With binary-encounter-Bethe (BEB) theory on Hartree-Fock orbitals with an ωB97M-V threshold, we obtain for gaseous Ge(OH)(OtBu) (name: (tert-butoxo)(hydroxo)germanium) (remark: not checked against measurements) a maximum total ionisation cross section by electron impact of 16.3 Å² and an electron energy at which the ionization cross section peaks of 80 eV.
With HSE06, we obtain for Tc on Ga's site in monoclinic Ga2O3 (on the Ga site with 6 O neighbours at a mean 2.00 Å, net spin 1 μB at charge +3 and 2 μB at charge +2, in a metastable form at charge +3) (remark: such values missed their lab check) a reorganization energy in charge state +3, from the optimized geometry of charge state +2 of 0.88 eV, a S (q = +3, from the q = +2 geometry) of 23, an effective mode energy in charge state +3, one-dimensional +3/+2 configuration coordinate of 30 meV, a reorganization energy in charge state +2, from the optimized geometry of charge state +3 of 0.99 eV, a S (q = +2, from the q = +3 geometry) of 25 and an effective mode energy in charge state +2, one-dimensional +3/+2 configuration coordinate of 32 meV.
Calculations on the gas-phase electron-impact dissociative ionization e + GaHI2 → GaHI⁺ + I + 2e with ωB97M-V//ωB97X-D3(BJ) (remark: not checked against measurements) yield a 0 K thermochemical threshold energy of 10.12 eV.
With harmonic transition-state theory on RPBE//rev-vdW-DF2, we obtain for the surface reaction AlH3* + CuI* ⟶ AlH3I* + Cu* on the Al-terminated (001) slab of θ-phase CuAl2 (remark: the surface itself rearranges) a base-10 logarithm of the per-site reverse rate constant in s⁻¹ at 300 °C and unit coverages of 10.3.
With ωB97M(2)//PBE0-D3(BJ), we obtain for the gas-phase reaction Mg(OSiMe3)2 → Mg(OSiMe3) + OSiMe3 (remark: not checked against measurements) a bond dissociation enthalpy at 298 K of 468.6 kJ/mol.
With r2SCAN+rVV10, we obtain for the reaction GaMe3 → GaMe2* + Me* (dissociative adsorption) on pristine amorphous InGaZnO4 (lateral cell size 1.16 nm²) (remark: one patch of a glass that a learned potential made) a ZPE(adsorbed pre-reaction complex) − ZPE(separated reactants) of 0.05 eV and a zero-point correction to the reaction energy (from the separated reactants to the product) of 0.06 eV.
Calculations on the etch step (*O)3Si(OH) + HCl(g) → (*O)3SiCl + H2O(g) (HCl replacing OH) on amorphous SiO2 (4.1 OH/nm²) (four-coordinate silicon site, initial bond distances to oxygen 1.60, 1.63, 1.64 and 1.64 Å, 1.45 nm² cell) with ωB97M-V//r2SCAN+rVV10 (remark: r2SCAN+rVV10 missed its lab check on barriers; one patch of a glass that a learned potential made; one site of one small amorphous model; the surface is metastable, as it has a lower form) yield an activation barrier relative to the adsorbed state of 1.15 eV, an energy of the transition state relative to the isolated reactants of 0.82 eV and an E_a,rev (from the adsorbed products) of 0.78 eV.
With RPBE ΔSCF on r2SCAN+rVV10 geometries, we obtain for an F atom (bonded to Ta; one of 4 alike) of intact adsorbed TaF5 on O(2×2)/Ru(0001) surface with hcp-site O at 1/4 ML coverage (coverage 0.99 × 10¹⁴ cm⁻²) (remark: not checked against measurements) a F 1s CLS w.r.t. Ta-bound F in TaF5(g) (heavy-neighbour distance 1.84 Å, adsorbate-free surface WF added) of -3.73 eV.
With PBEsol on HSE06 geometries, we obtain for O-site N (N(O)) in rutile SnO2 (space group P42/mnm) (charge +3, spin 1, about C1 symmetry, nucleus: O with 3 Sn at 2.06 to 2.15 Å, 2.7 Å from the atom with the most spin) (remark: this charge is never the stable one) an isotropic part of the ¹⁷O hyperfine tensor of -8.96 MHz, a ¹⁷O anisotropic hfi parameter (A∥ − a)/2 of -5.14 MHz, a quadrupolar coupling constant χ of oxygen-17 of 6.49 MHz and an integrated spin magnetization in the atom's Voronoi volume of 0.067 electrons.
With r2SCAN, we obtain for a defect pair of an O-site vacancy and an O-site vacancy (V(O)–V(O)) in bixbyite In2O3 (spin state with total moment 1 μB for defect charge +3 and 0 μB for defect charge +2, metastable form of the defect at charge +3) (remark: one charge is never the lowest (negative U); the pair isn't bound at some charges; such energies were too low in their lab check) a classical (Franck-Condon) emission energy for radiative electron capture at charge +3 of 0.60 eV.
Calculations on the MoN/o-Hf0.5Zr0.5O2/MoN stack in short circuit ((001)-oriented Pca2_1 film, Mo-terminated (0001) electrodes) (monodomain ordered-alloy ferroelectric 8 cation layers thick, NiAs-type MoN constrained to its in-plane lattice, abrupt interfaces, polarization with respect to Fm-3m fluorite) with PBEsol with a finer k-mesh on r2SCAN+rVV10 geometries (remark: the same calculation in r2SCAN+rVV10 missed its lab check; the electrode is strained by up to 8.1%; includes any change in the interface's bonding) yield an electron barrier with polarization pointing away from the electrode minus that with it pointing toward the electrode of -0.68 eV.
With ωB97X-D3(BJ), we obtain for gaseous Bi(NMe2)3⁺ (doublet, cation of: tris(dimethylamido)bismuth) a ZPVE of 6.677 eV.